Simulation summary

FeB-type MnB [Pnma]
functional: LDA (VWN)
N(E) within ~0.2 eV of EF: 0.702 states/eV per atom
spin polarization near the Fermi level: 34.42 %
largest local magnetic moment (spin contribution): 1.758 μB

orthorhombic Ta3W5 [No. 25]
functional: DFT-PBEsol
N(E) within ~0.2 eV of EF: 0.782 states/eV per atom
Hill-averaged shear modulus GH: 95.19 GPa
Hill Young's modulus EH: 255.9 GPa
Hill-averaged Poisson ratio: 0.344
longitudinal wave speed cL in a polycrystal: 4.682 km/s
vt (polycrystal): 2.283 km/s

1T-TiS2 [No. 164], +3.6% shear strain between [1-100] and [11-20]
functional: MS-PBEl
N(E) within ~0.2 eV of EF: 0.059 states/eV per atom

tetragonal PtPd2In [No. 123]
functional: DFT (r2SCAN)
N(E) within ~0.2 eV of EF: 0.732 states/eV per atom
average Fermi velocity: 4.014 10⁵ m/s